Computed values

Q: What does PET-OMat-S (machine-learned potential) give for Al2NP [P-4m2] (Pm order with 67% unlike pairs)?
A: The energy per atom referenced to the R3m atomic arrangement is -65.71 meV/atom.

Q: What does PBE+D3(BJ) give for rhombohedral Cs$_2$ZnSeSO$_6$ [R$\bar{3}$m, No. 166] (ordered R$\bar{3}$m structure with 100% unlike-atom pairs)?
A: The energy per atom referenced to the R3m atomic arrangement is 1.114 meV/atom.

Task: estimate the SevenNet-l3i5+D3(BJ) (machine-learned potential) result for tetragonal Al$_2$CO [P$\bar{4}$m2, No. 115].
Answer: energy per atom referenced to the R3m atomic arrangement -142.0 meV/atom

Task: estimate the optB88-vdW result for monoclinic Ge$_4$SeS$_3$ [Pm, No. 6] (remark: doubtful: it includes the strain energy of another functional's geometry).
Answer: energy per atom referenced to the R3m atomic arrangement -1.619 meV/atom

Q: What does DFT-PBE give for orthorhombic GaAlAs$_2$ [Ima2, No. 46]?
A: The energy per atom referenced to the R3m atomic arrangement is 0.323 meV/atom.

Task: estimate the PBE0 result for rhombohedral Cs$_2$CdSeSO$_6$ [R$\bar{3}$m, No. 166] (ordered R$\bar{3}$m structure with 100% unlike-atom pairs) (remark: doubtful: it includes the strain energy of another functional's geometry).
Answer: energy per atom referenced to the R3m atomic arrangement 2.219 meV/atom

Q: What does DFT-HSE06 give for Al2PAs [F-43m] (remark: doubtful: it includes the strain energy of another functional's geometry)?
A: The energy per atom referenced to the R3m atomic arrangement is -0.003 meV/atom.

Q: What does PET-OMAD-S (machine-learned potential) give for rhombohedral Au$_2$In$_3$Sn [R$\bar{3}$m, No. 166] (ordered R$\bar{3}$m structure with 25% unlike-atom pairs)?
A: The energy per atom referenced to the R3m atomic arrangement is 0.914 meV/atom.